Calculated properties

* Mo4W (space group R-3m): r2SCAN density 12.02 g cm⁻³, nearest-neighbor distance averaged over all atoms 2.729 Å, unit-cell parameter a 4.462 Å, lattice parameter c 13.65 Å, average nearest-neighbor distance at the 8-coordinate W site 2.732 Å
* AlCdPt2 (space group P4/mmm): r2SCAN density 14.03 g cm⁻³, nearest-neighbor distance averaged over all atoms 2.674 Å, unit-cell parameter a 2.919 Å, lattice parameter c 7.356 Å, average nearest-neighbor distance at the 12-coordinate Al site 2.701 Å
* MgRhTiTl (space group F-43m): r2SCAN density 9.274 g cm⁻³, nearest-neighbor distance averaged over all atoms 2.805 Å, unit-cell parameter a 6.477 Å, average nearest-neighbor distance at the 8-coordinate Tl site 2.805 Å
* CuTaSn (space group P63/mmc): r2SCAN density 11.95 g cm⁻³, nearest-neighbor distance averaged over all atoms 2.691 Å, unit-cell parameter a 4.511 Å, lattice parameter c 5.725 Å, average nearest-neighbor distance at the 14-coordinate Ta site 2.956 Å